First-principles data

LAK ΔSCF on r²SCAN geometries gives an O atom (neighbours Zn at 1.87 Å (which has 4 O), Ga at 1.90 Å (5 O), In at 2.12 Å (6 O)) in amorphous InGaZnO4 (cooled at 3 K/ps) (defect-free, quenched sample 3) (remark: not checked against measurements; a learned potential made the glass) an O 1s chemical shift in binding energy, referenced to the average of all O sites in the defect-free film of -0.63 eV.
DFT (r2SCAN) gives an In atom (bonded to 5 O at 2.04 to 2.19 Å) in amorphous In-Ga-Zn oxide (In:Ga:Zn = 1:1:4) (defect-free, quenched sample 3) (remark: such values missed their lab check, which had only other elements; a learned potential made the glass) a ¹¹⁵In quadrupolar coupling constant C_Q of 254 MHz and a quadrupolar asymmetry parameter η_Q of 0.56.
PBE0-D3(BJ)/SMD//B3LYP-D4 predicts that the aqueous cleavage of the In-O bond of InF2(H2O)-OIn(OH)2(H2O) (a cluster model of In2O3) by water (3 further explicit waters, in pure water, hydrolysis) (remark: this method missed its lab check; the change with temperature is unreliable; the metal has fewer neighbors than in many solids, so may react far more easily than its film; the metal may hold too few waters; ωB97M-V's barriers on metals are below measured ones; forms with a further bridge, which can be much lower, were left out) has a log10 of the per-bond transition state theory rate in s⁻¹ at 80 °C in pure H2O of 6.3 and a log10 of the per-bond transition state theory rate in s⁻¹ at 160 °C in pure H2O of 7.4.
scalar-relativistic r²SCAN predicts that the Ne–Fe pair (neutral atoms, isolated) (pair energy minus the sum of the isolated-atom energies, lowest state found) (remark: not checked against measurements) has a potential energy of interaction with the atoms 0.15 Å apart of 9013.9 eV, a potential energy of interaction with the atoms 0.2 Å apart of 5120.5 eV, a potential energy of interaction with the atoms 0.25 Å apart of 3197.9 eV, a potential energy of interaction with the atoms 0.3 Å apart of 2152.5 eV, a potential energy of interaction with the atoms 0.35 Å apart of 1499.0 eV and a potential energy of interaction with the atoms 0.4 Å apart of 1030.0 eV.